Computed values

With rev-vdW-DF2, we obtain for CHNC(CH3)NC(a) → CH3C(N)NC(a) + CH(a), RuAl(110), Al/Ru termination a N-C distance in the transition state (breaking bond) of 2.00 Å, a magnitude of the transition state's imaginary frequency (rigid slab) of 402 cm-1, a net Bader charge on the adsorbate in the transition state of -1.86 e and a zero-point correction to the forward barrier of -0.08 eV.